Relaxed structures from a DFT study of Sc on Si's site next to interstitial O in SiC (P63mc); 4H polytype

They can include metastable forms, forms that only their symmetry keeps from distorting, and reference structures, such as a clean host or a free molecule. Many lattices were held, and may come from another functional. Learned potentials proposed many of the starting structures, and made any amorphous part.

A supercell with the defect (48 C, 1 O, 1 Sc and 47 Si atoms, net moment 1 μB), relaxed in r2SCAN:
97
Lattice="9.2337 5.3311 0 -9.2337 5.3311 0 0 5.3311 10.0772" pbc="T T T"
Si 1.544 2.673 0.002
Si 4.596 2.663 0.012
Si -6.153 5.334 0.006
Si -3.099 5.319 0.012
Si 0.013 5.326 0.006
Si 3.076 5.333 0.004
Si 6.147 5.335 0.01
Si 4.612 7.994 0.007
Si -1.541 2.663 0.05
C 1.559 2.673 1.874
C -6.156 5.33 1.893
C -3.1 5.339 1.878
C 0.022 5.345 1.873
C 3.078 5.332 1.892
C 6.15 5.315 1.882
C -4.621 7.994 1.888
C -1.536 7.997 1.861
C 1.54 8.001 1.876
C 4.598 7.998 1.883
C 0.005 10.64 1.865
C -1.539 2.664 1.984
Si 0.07 1.739 2.512
Si -4.619 4.438 2.526
Si 1.541 4.442 2.52
Si 4.609 4.431 2.527
Si -1.535 4.52 2.511
Si -6.146 7.104 2.527
Si -3.079 7.115 2.516
Si 0.005 7.121 2.513
Si 3.066 7.106 2.527
Si 6.093 7.071 2.532
Si -1.539 9.771 2.512
Si 1.545 9.768 2.523
C -1.527 4.714 4.326
C 0.241 12.308 4.325
C 1.534 4.44 4.414
C 5.929 6.974 4.363
C -6.104 7.094 4.412
C -3.084 7.145 4.411
C 3.027 7.099 4.416
C 0.017 7.162 4.404
C -4.65 9.732 4.416
C 1.567 9.747 4.415
C -1.542 9.781 4.41
C 4.627 9.764 4.419
Sc 7.714 8.007 4.759
Si 3.071 5.329 5.032
Si -3.075 5.37 5.02
Si 0.018 5.397 5.018
Si -7.632 7.979 5.018
Si -4.607 7.989 5.037
Si -1.538 8.006 5.031
Si 1.535 8.007 5.037
Si 4.561 7.973 5.032
Si -3.125 10.622 5.03
Si 0.033 10.642 5.019
Si 3.086 10.659 5.032
O 8.386 8.399 6.618
C 0.074 5.437 6.927
C -4.587 7.966 6.929
C -1.537 7.989 6.929
C 1.524 8.039 6.929
C 4.511 7.985 6.928
C -3.14 10.573 6.932
C 6.168 10.647 6.926
C -6.152 10.665 6.926
C -0.01 10.677 6.925
C 3.074 10.669 6.925
C 1.665 13.342 6.922
C -1.951 13.091 7.106
Si -1.522 6.219 7.571
Si 1.581 6.292 7.562
Si -3.083 8.831 7.572
Si -6.075 8.889 7.559
Si -0.011 8.886 7.566
Si 3.03 8.907 7.561
Si 5.961 8.911 7.602
Si -1.615 11.369 7.604
Si -4.638 11.542 7.56
Si 4.614 11.545 7.559
Si 1.544 11.572 7.559
Si 0.314 14.398 7.583
C 1.539 11.556 9.447
C 0.012 14.221 9.408
C -1.541 6.221 9.471
C 1.548 6.23 9.455
C -6.146 8.893 9.45
C -3.077 8.87 9.474
C -0.008 8.881 9.469
C 3.069 8.895 9.451
C 6.12 8.896 9.474
C -1.547 11.514 9.479
C -4.621 11.554 9.451
C 4.612 11.552 9.454
Si -1.549 13.321 10.036
Si 0.004 5.337 10.072
Si 1.553 13.325 10.074

A supercell with the defect (48 C, 1 O, 1 Sc and 47 Si atoms, net moment 1 μB), relaxed in HSE06:
97
Lattice="9.2337 5.3311 0 -9.2337 5.3311 0 0 5.3311 10.0772" pbc="T T T"
Si 1.544 2.673 0.001
Si 4.596 2.663 0.013
Si -6.153 5.334 0.006
Si -3.099 5.319 0.012
Si 0.013 5.326 0.006
Si 3.076 5.334 0.003
Si 6.146 5.335 0.01
Si 4.612 7.994 0.006
Si -1.541 2.663 0.05
C 1.559 2.673 1.873
C -6.157 5.33 1.893
C -3.101 5.339 1.878
C 0.022 5.345 1.873
C 3.078 5.332 1.892
C 6.15 5.315 1.882
C -4.622 7.994 1.889
C -1.536 7.997 1.861
C 1.54 8.001 1.876
C 4.598 7.998 1.882
C 0.004 10.639 1.865
C -1.539 2.664 1.983
Si 0.07 1.738 2.51
Si -4.619 4.438 2.526
Si 1.541 4.442 2.521
Si 4.609 4.432 2.527
Si -1.536 4.52 2.51
Si -6.146 7.104 2.527
Si -3.079 7.115 2.516
Si 0.005 7.121 2.513
Si 3.066 7.106 2.526
Si 6.093 7.071 2.53
Si -1.54 9.771 2.512
Si 1.545 9.768 2.523
C -1.528 4.714 4.326
C 0.241 12.307 4.325
C 1.534 4.439 4.414
C 5.932 6.976 4.364
C -6.103 7.094 4.412
C -3.084 7.146 4.411
C 3.027 7.099 4.415
C 0.017 7.162 4.404
C -4.65 9.732 4.416
C 1.568 9.746 4.415
C -1.541 9.78 4.411
C 4.626 9.764 4.419
Sc 7.716 8.007 4.76
Si 3.071 5.328 5.032
Si -3.076 5.372 5.019
Si 0.018 5.399 5.017
Si -7.63 7.979 5.017
Si -4.607 7.99 5.037
Si -1.537 8.005 5.031
Si 1.536 8.007 5.037
Si 4.56 7.973 5.031
Si -3.125 10.621 5.03
Si 0.034 10.64 5.019
Si 3.086 10.659 5.032
O 8.382 8.396 6.624
C 0.073 5.437 6.927
C -4.588 7.966 6.929
C -1.537 7.989 6.929
C 1.524 8.039 6.929
C 4.511 7.985 6.928
C -3.14 10.574 6.932
C 6.168 10.647 6.926
C -6.153 10.665 6.926
C -0.009 10.676 6.925
C 3.074 10.669 6.925
C 1.665 13.342 6.921
C -1.946 13.093 7.112
Si -1.522 6.22 7.571
Si 1.582 6.292 7.562
Si -3.083 8.831 7.572
Si -6.075 8.89 7.558
Si -0.011 8.886 7.566
Si 3.03 8.907 7.56
Si 5.959 8.912 7.604
Si -1.615 11.367 7.607
Si -4.638 11.542 7.56
Si 4.613 11.545 7.559
Si 1.544 11.571 7.559
Si 0.316 14.399 7.582
C -6.146 8.893 9.45
C 1.539 11.556 9.447
C 0.011 14.221 9.409
C -1.542 6.221 9.471
C 1.548 6.23 9.455
C -3.077 8.87 9.474
C -0.008 8.881 9.469
C 3.069 8.896 9.451
C 6.119 8.896 9.475
C -1.547 11.514 9.48
C -4.621 11.554 9.451
C 4.612 11.552 9.454
Si -1.55 13.321 10.037
Si 0.004 5.336 10.071
Si 1.552 13.325 10.074

A supercell with the defect (48 C, 1 O, 1 Sc and 47 Si atoms, net moment 1 μB), relaxed in PBEsol:
97
Lattice="9.2337 5.3311 0 -9.2337 5.3311 0 0 5.3311 10.0772" pbc="T T T"
Si 1.544 2.674 0.001
Si 4.597 2.663 0.011
Si -6.154 5.334 0.008
Si -3.099 5.32 0.008
Si 0.012 5.328 0.002
Si 3.076 5.334 0.006
Si 6.147 5.334 0.009
Si 4.612 7.993 0.009
Si -1.54 2.663 0.056
C 1.56 2.674 1.874
C -6.157 5.33 1.895
C -3.102 5.34 1.877
C 0.023 5.346 1.871
C 3.078 5.333 1.894
C 6.15 5.314 1.886
C -4.62 7.994 1.889
C -1.536 7.997 1.859
C 1.54 8.001 1.877
C 4.599 7.999 1.888
C 0.004 10.637 1.864
C -1.537 2.664 1.993
Si 0.074 1.735 2.509
Si -4.619 4.44 2.53
Si 1.541 4.443 2.522
Si 4.609 4.432 2.53
Si -1.535 4.525 2.508
Si -6.146 7.104 2.529
Si -3.078 7.116 2.518
Si 0.005 7.122 2.514
Si 3.065 7.106 2.53
Si 6.096 7.072 2.532
Si -1.539 9.769 2.515
Si 1.545 9.768 2.526
C -1.527 4.721 4.325
C 0.249 12.302 4.323
C 1.534 4.44 4.416
C 5.926 6.972 4.375
C -6.102 7.094 4.413
C -3.084 7.145 4.412
C 3.027 7.099 4.418
C 0.018 7.163 4.404
C -4.65 9.732 4.417
C 1.568 9.747 4.417
C -1.542 9.78 4.413
C 4.627 9.764 4.423
Sc 7.724 8.01 4.72
Si 3.072 5.329 5.035
Si -3.078 5.371 5.024
Si 0.02 5.399 5.021
Si -7.63 7.981 5.02
Si -4.606 7.989 5.041
Si -1.538 8.004 5.033
Si 1.536 8.007 5.041
Si 4.559 7.977 5.042
Si -3.123 10.616 5.04
Si 0.032 10.638 5.024
Si 3.085 10.66 5.034
O 8.393 8.403 6.579
C 0.071 5.441 6.928
C -4.588 7.963 6.931
C -1.537 7.989 6.93
C 1.522 8.04 6.931
C 4.507 7.983 6.932
C -3.145 10.568 6.936
C 6.168 10.649 6.927
C -6.155 10.664 6.927
C -0.008 10.675 6.926
C 3.074 10.669 6.926
C 1.666 13.339 6.921
C -1.953 13.09 7.048
Si -1.524 6.22 7.573
Si 1.583 6.293 7.565
Si -3.083 8.828 7.578
Si -6.074 8.89 7.562
Si -0.015 8.888 7.569
Si 3.028 8.909 7.565
Si 5.969 8.906 7.592
Si -1.616 11.379 7.591
Si -4.639 11.542 7.561
Si 4.614 11.542 7.561
Si 1.543 11.571 7.559
Si 0.314 14.399 7.58
C 1.539 11.556 9.447
C 0.008 14.218 9.406
C -1.542 6.223 9.473
C 1.547 6.229 9.457
C -6.147 8.893 9.453
C -3.076 8.869 9.479
C -0.01 8.88 9.471
C 3.069 8.896 9.453
C 6.122 8.895 9.471
C -1.548 11.517 9.474
C -4.623 11.554 9.451
C 4.612 11.551 9.457
Si -1.55 13.321 10.032
Si 0.003 5.334 10.07
Si 1.551 13.325 10.074

A supercell with the defect (48 C, 1 O, 1 Sc and 47 Si atoms, net moment 1 μB), relaxed in RPBE:
97
Lattice="9.2337 5.3311 0 -9.2337 5.3311 0 0 5.3311 10.0772" pbc="T T T"
Si 1.544 2.674 0
Si 4.596 2.663 0.012
Si -6.153 5.334 0.007
Si -3.099 5.32 0.009
Si 0.013 5.327 0.003
Si 3.076 5.334 0.005
Si 6.147 5.335 0.009
Si 4.612 7.993 0.007
Si -1.54 2.663 0.055
C 1.56 2.675 1.873
C -6.157 5.33 1.894
C -3.102 5.34 1.877
C 0.024 5.346 1.871
C 3.078 5.333 1.893
C 6.15 5.313 1.883
C -4.621 7.994 1.889
C -1.536 7.997 1.859
C 1.54 8.001 1.877
C 4.598 7.999 1.885
C 0.003 10.637 1.864
C -1.538 2.664 1.989
Si 0.073 1.736 2.508
Si -4.619 4.439 2.528
Si 1.541 4.443 2.522
Si 4.609 4.432 2.529
Si -1.535 4.523 2.507
Si -6.146 7.104 2.528
Si -3.078 7.115 2.517
Si 0.004 7.121 2.514
Si 3.065 7.106 2.529
Si 6.093 7.071 2.53
Si -1.539 9.77 2.514
Si 1.545 9.768 2.525
C -1.527 4.72 4.324
C 0.247 12.303 4.323
C 1.533 4.439 4.415
C 5.924 6.971 4.368
C -6.102 7.094 4.412
C -3.084 7.146 4.411
C 3.026 7.099 4.417
C 0.017 7.164 4.404
C -4.652 9.731 4.416
C 1.568 9.746 4.416
C -1.542 9.781 4.412
C 4.627 9.763 4.421
Sc 7.717 8.007 4.731
Si 3.071 5.328 5.033
Si -3.078 5.372 5.022
Si 0.02 5.399 5.019
Si -7.629 7.98 5.019
Si -4.607 7.989 5.04
Si -1.538 8.005 5.032
Si 1.535 8.007 5.04
Si 4.558 7.976 5.037
Si -3.125 10.617 5.035
Si 0.033 10.638 5.022
Si 3.086 10.659 5.033
O 8.391 8.4 6.601
C 0.072 5.442 6.927
C -4.587 7.963 6.93
C -1.537 7.989 6.929
C 1.522 8.041 6.93
C 4.507 7.983 6.929
C -3.145 10.569 6.933
C 6.169 10.649 6.927
C -6.154 10.664 6.926
C -0.008 10.677 6.926
C 3.074 10.669 6.925
C 1.669 13.339 6.921
C -1.956 13.088 7.083
Si -1.523 6.221 7.572
Si 1.584 6.294 7.564
Si -3.082 8.828 7.576
Si -6.072 8.891 7.561
Si -0.014 8.888 7.568
Si 3.029 8.909 7.563
Si 5.962 8.911 7.598
Si -1.616 11.371 7.599
Si -4.638 11.542 7.56
Si 4.614 11.543 7.56
Si 1.544 11.571 7.559
Si 0.322 14.403 7.587
C 1.539 11.556 9.447
C 0.009 14.219 9.41
C -1.542 6.223 9.472
C 1.548 6.23 9.457
C -6.146 8.894 9.452
C -3.076 8.869 9.476
C -0.009 8.88 9.47
C 3.069 8.896 9.452
C 6.121 8.896 9.473
C -1.547 11.515 9.478
C -4.622 11.554 9.45
C 4.612 11.552 9.455
Si -1.55 13.321 10.033
Si 0.003 5.335 10.071
Si 1.552 13.325 10.074
